DFT results

Crystal; Space group; Method; Result
NbV₆Sn₆; P6/mmm; r2SCAN; "absorptive part of the interband relative permittivity at 0.5 eV 45; absorptive part of the interband relative permittivity at 0.75 eV 40; absorptive part of the interband relative permittivity at 1 eV 30; absorptive part of the interband relative permittivity at 1.25 eV 30; absorptive part of the interband relative permittivity at 1.5 eV 25; absorptive part of the interband relative permittivity at 2 eV 20"
V₃OF₁₁; P1̄; r2SCAN+U+rVV10; effective mass of electrons in the [11̄0] direction 5.7 mₑ
Cs3AuHCl; P21/m; r2SCAN+rVV10; computed smallest direct gap including spin–orbit coupling (SOC) 2.41 eV
Li₂CeSc₂Se₆; C2/m; r2SCAN; ΔE(VB1–VB2) 0.01 eV
CaCrO4·H2O; Pbca; r2SCAN; "hole mass parallel to the c-axis 8.8 mₑ; effective hole mass parallel to b 11 mₑ; hole effective mass along the a axis 18 mₑ"
Rb₂AgFeF₆; Fm3̄m; r2SCAN+U; "distance between the nearest iron and fluorine atoms 1.94 angstrom; distance between the nearest silver and fluorine atoms 2.39 angstrom; distance between the nearest rubidium and fluorine atoms 3.07 angstrom"
La5P4O; I4; r2SCAN+rVV10; "unscreened Drude ħω_p 2.66 eV; unscreened plasma energy (minimum over polarisation directions) 2.45 eV; lowest plasmon excitation energy 0.97 eV; width of the transparent region above the plasmon frequency 0.36 eV; αs (opaque sample) 68 %; light transmittance τv of a 10 nm layer 51 %"
BaAu2Ga2Sn; P-3m1; r2SCAN; "distance between the nearest gold and gallium atoms 2.64 angstrom; distance between the nearest gold and tin atoms 3.00 angstrom; distance between the nearest barium and gallium atoms 3.41 angstrom"
LiTiBr₄; P2/m; r2SCAN+U+rVV10 shifted to the HSE06 gap; "long-wavelength limit of the optical refractive index n∞ 2.00; clamped-ion dielectric permittivity ε(∞) 4.01; 589 nm refractive index 2.08; long-wavelength birefringence 0.155; optical anisotropy Δn (589 nm) 0.199; Abbe number Vd 16"
RbNaAgF6; C2; r2SCAN; "distance between the nearest silver and fluorine atoms 1.92 angstrom; distance between the nearest sodium and fluorine atoms 2.24 angstrom; distance between the nearest rubidium and fluorine atoms 2.77 angstrom"
CsZnH3; P21/c; HSE06; "computed minimum direct band gap 4.65 eV; computed band gap in the presence of spin-orbit coupling 4.65 eV"
ZnIn₂SnSb₄; I4̄2m; r2SCAN+rVV10; "3d orbital population per Zn atom (occupied states) 10; DOS-weighted average of E − E_VBM over occupied Zn 3d states -7.29 eV; 5s orbital population per In atom (occupied states) 1.1; DOS-weighted average of E − E_VBM over occupied In 5s states -6.16 eV; 5p orbital population per In atom (occupied states) 1.9; 5s orbital population per Sn atom (occupied states) 1.4"
LaHf₅; P6̄2m; r2SCAN; "absorptive part of the interband relative permittivity at 0.5 eV 69; absorptive part of the interband relative permittivity at 0.75 eV 63; absorptive part of the interband relative permittivity at 1 eV 61; absorptive part of the interband relative permittivity at 1.25 eV 42; absorptive part of the interband relative permittivity at 1.5 eV 33; absorptive part of the interband relative permittivity at 2 eV 26"
Sc₂SnN; R3̄m; r2SCAN; "spectral width of the hyperbolic regime 0.00 eV; average imaginary part of the interband relative permittivity (800–2500 nm) 29"
PbTc(PO₄)₂; C2/m; r2SCAN; mean atomic volume 13.2 Å³/atom
MnPd3In; C2/c; r2SCAN; "5p orbital population per In atom (occupied states) 2.3; DOS-weighted average of E − EF over occupied In 5p states -3.58 eV"
Sc₃ZrCu₄; P4/mmm; r2SCAN; "rigidity modulus 41.3 GPa; elastic modulus (E) 109 GPa; Poisson's ratio 0.32; ρ_calc 5.85 g/cm3; K 102 GPa; universal elastic anisotropy index 0.14"
RaNp2F11; Ibam; r2SCAN+U; computed band gap in the presence of spin-orbit coupling 0.00 eV
C14H10; P21; r2SCAN+rVV10; "distance between the nearest carbon and hydrogen atoms 1.08 angstrom; C–C nearest-neighbor distance 1.36 angstrom"
KCr₅Te₈; C2/m; r2SCAN+rVV10; "C11 59.5 GPa; C12 22.8 GPa; C13 28.3 GPa; C22 83.0 GPa; C23 27.6 GPa; C33 58.4 GPa"
MgIn; I41/amd; r2SCAN; "main component Vzz of the EFG tensor at Mg -0.11 ×10²¹ V/m²; Mg quadrupolar asymmetry parameter ηQ 0.00; magnitude of e²qQ/h at the Mg site 0.534 MHz; Mg NQR frequency ν_NQR (highest line) 0.160 MHz; main component Vzz of the EFG tensor at In 5.53 ×10²¹ V/m²; In quadrupolar asymmetry parameter ηQ 0.00"
copper indium sulfide; Pna2₁; r2SCAN; "main component Vzz of the EFG tensor at Cu 0.75 ×10²¹ V/m²; Cu quadrupolar asymmetry parameter ηQ 0.30; magnitude of e²qQ/h at the Cu site 3.97 MHz; Cu NQR frequency ν_NQR (highest line) 2.01 MHz; main component Vzz of the EFG tensor at In -0.71 ×10²¹ V/m²; In quadrupolar asymmetry parameter ηQ 0.63"
Mg₃Bi; P6₃/mmc; r2SCAN; "absorptive part of the interband relative permittivity at 3 eV 15; absorptive part of the interband relative permittivity at 5 eV 2.3"
gadolinium pyrogermanate; Fd3̄m; r2SCAN; mean Gd spin moment together with the spin it induces in its surroundings 7 μ_B